First-principles data

According to r2SCAN+U, NiPtIrO6 in P-31c has a ⟨V$_{Bader}$⟩(Ni) of 9.2 Å^3, a ⟨V$_{Bader}$⟩(Pt) of 12.0 Å^3, a ⟨V$_{Bader}$⟩(Ir) of 10.8 Å^3 and a ⟨V$_{Bader}$⟩(O) of 10.8 Å^3.
According to r2SCAN meta-GGA, rhombohedral NpO$_{12}$Ta$_{3}$Tl$_{2}$ in No. 166 has a ⟨V$_{Bader}$⟩(Tl) of 34.5 Å^3, a ⟨V$_{Bader}$⟩(Np) of 13.2 Å^3, a ⟨V$_{Bader}$⟩(Ta) of 9.0 Å^3 and a ⟨V$_{Bader}$⟩(O) of 15.3 Å^3.
According to r2SCAN+rVV10, monoclinic Ag$_{4}$Sb$_{3}$Te$_{8}$ in No. 12 has a ⟨V$_{Bader}$⟩(Ag) of 20.7 Å^3, a ⟨V$_{Bader}$⟩(Sb) of 24.9 Å^3 and a ⟨V$_{Bader}$⟩(Te) of 33.3 Å^3.
At the r2SCAN meta-GGA level, monoclinic AgBa$_{2}$Sr$_{4}$ in No. 10 shows a ⟨V$_{Bader}$⟩(Ba) of 68.9 Å^3, a ⟨V$_{Bader}$⟩(Sr) of 45.0 Å^3 and a ⟨V$_{Bader}$⟩(Ag) of 60.6 Å^3.